formula & space group & theory & mean atomic volume [Å3/atom] \\
\hline
SnCdCu$_{2}$Se$_{2}$Te$_{2}$ & #42 & HSE12s & 28 \\